Computed values

| compound | symmetry | case | method | mean outward NN displacement Δr around the defect [Å] | maximum change in position of a host atom [Å] |
|---|---|---|---|---|---|
| HfZrSbAs | P-3m1 | neutral As vacancy (next to 6 Hf), 32-atom cell | r²SCAN | -0.089 | 0.109 |